First-principles data

r2SCAN+rVV10//rev-vdW-DF2 gives the reaction Al(CH3)3* → Al(CH3)2* + CH3* on Al-terminated RuAl(100) (remark: this method puts whole depositions too far uphill) a reaction energy (each species adsorbed separately) of 0.63 eV.

rev-vdW-DF2//r2SCAN+rVV10 gives the etch step (*Si)2(*SiF)GeF → the surface without it + GeF2(g) (GeF2 leaving, with its neighbour's F; Ge in place of the reacting Si atom) on (2×1) Si(100) with F on every dimer atom, one each (simulation cell with a 1.18 nm² cross-section parallel to the surface) (remark: r2SCAN+rVV10 missed its lab check on desorption; for the first to leave a perfect terrace) a reaction energy (to the separated products) of 4.06 eV and a desorption energy of the gaseous product of 0.72 eV.

r2SCAN+rVV10//rev-vdW-DF2 gives the loss of one H atom from adsorbed CH3CCCCH3 to the Al/Rh-terminated RhAl(110) surface, leaving CH3CCCCH2* and H* (remark: not checked against measurements) a reaction energy (each species adsorbed separately) of -0.15 eV.

r2SCAN+rVV10 predicts that the reaction Hf(OtBu)4 → Hf(OtBu)3* + OtBu* (Hf(OtBu)4 = tetrakis(tert-butoxo)hafnium) at a full inhibitor layer of butanal (bound by butanal → C4H7O* + ½ H2; 3.8 per nm²), less one molecule per cell, on bare Ru(0001) (1.57 nm² cell) (remark: not checked against measurements; the inhibitors move aside, over an unknown barrier) has a reaction energy (from the separated reactants to the adsorbed products) of -0.43 eV.

r2SCAN on r2SCAN+rVV10 geometries predicts that the reaction La-O + H2O → La-OH + H-O of one molecule with one La-O bond in a-LaAlO3 (single typical site, bond length 2.67 Å, first shell of target La: 7 O, of leaving O: 1 Al and 3 La, angles to the bond at O: 100°, 102°, 103°) (remark: the same calculation in r2SCAN+rVV10 missed its lab check on reaction energies; a learned potential made the glass; other bonds change too; the search is unsure in glasses with a metal; the molecule falls apart with no barrier; includes a lasting rearrangement of the glass) has a reaction energy (from the free gas and the empty glass, negative if favourable) of -0.08 eV.

rev-vdW-DF2 gives the decomposition of surface-bound CH2C(O)CHC(CH)O to surface-bound CH2C(O)CHC(C)O and hydrogen adatom on Rh(211) (remark: not checked against measurements) a reaction energy (each species adsorbed separately) of -0.25 eV.

rev-vdW-DF2//r2SCAN+rVV10 predicts that the etch step *Ti + *OH + HBr(g) → *Ti-Br + H2O(g) (HBr turning OH into H2O) on TiN(111), with a full layer of O in the places of the next N, and H on one O in three (simulation cell with a 0.93 nm² cross-section parallel to the surface) (remark: not checked against measurements) has a reaction energy (from the separated reactants to the separated products) of 0.11 eV.

HSE06-D3(BJ)//r2SCAN+rVV10 gives the reaction MoCl5 → MoCl4(CH3)* + Cl* (in which the surface's Si-C bond parts, with what it took from the surface in brackets) on amorphous SiO2 functionalized with 4.1 Si-CH3 groups per square nanometer (cell footprint 1.45 nm²) (remark: not checked against measurements; may include the release of crowding strain; one patch of a glass that a learned potential made; the slab may have a lower form) a reaction energy (from the separated reactants to the adsorbed products) of -0.69 eV.

rev-vdW-DF2 gives TiF4* + SiH3* -> TiF3* + SiH3F* on Si-terminated C54-TiSi2 (111) (remark: this method puts whole depositions too far uphill) a reaction energy (each species adsorbed separately) of -0.19 eV.

RPBE//rev-vdW-DF2 predicts that the reaction Al(CH3CH(CH2)CH3)2(N(CH3)2)* → Al(CH3CH(CH2)CH3)(N(CH3)2)* + CH3CH(CH2)CH3* on Al-terminated γ-TiAl(110) (remark: this method puts whole depositions too far uphill) has a reaction energy (each species adsorbed separately) of -0.56 eV.

optB88-vdW//rev-vdW-DF2 predicts that the reaction cyclo[CH(SiI)CHCHCHCH]* → (Cp)* + SiI* on Si-terminated Mo3Si(110) (remark: not checked against measurements) has a reaction energy (each species adsorbed separately) of 0.02 eV.

optB88-vdW//r2SCAN+rVV10 gives the reaction [C4H9S]* + TaCl5 → Cl* + [C4H9S]TaCl4 at a full inhibitor layer of butanethiol (bound by BuSH → C4H9S* + ½ H2; 5.9 per nm²) on bare Mo(110) (1.54 nm² cell) (remark: not checked against measurements) a reaction energy (from the separated reactants to the adsorbed products) of 1.25 eV.

rev-vdW-DF2 predicts that the reaction Mo(HCl)(NH2)Cl* → Mo(NH2)Cl* + HCl* on Mo/N-terminated β-Mo2N(001) (remark: this method puts whole depositions too far uphill; the program warned about an electronic state) has a reaction energy (each species adsorbed separately) of 0.00 eV.

HSE06-D3(BJ)//r2SCAN+rVV10 gives the ligand transfer F* + Si(CH3)3(NMe2) → NMe2* + SiF(CH3)3, which hands NMe2 to a top In atom (originally bonded to 3 O and 3 F) on fluorinated bixbyite In2O3(111) with 3.4 F/nm² (simulation cell with a 1.78 nm² cross-section parallel to the surface) (remark: not checked against measurements; the product has a lower form) a reaction energy (from the separated reactants to the separated products) of 0.05 eV.

optB88-vdW//rev-vdW-DF2 predicts that the reaction dmap* → CH3N(CH3)CH2C(CH3)O* + H* on Ni-terminated δ-Ni2Si(100) (axes b < a < c) (dmap: 1-dimethylamino-2-propoxide) (remark: not checked against measurements) has a reaction energy (each species adsorbed separately) of 0.61 eV.

optB88-vdW//rev-vdW-DF2 predicts that the loss of one O atom from adsorbed CO2 to the Co/Si-terminated CoSi2(110) surface, leaving CO* and O* (remark: not checked against measurements) has a reaction energy (each species adsorbed separately) of -1.75 eV.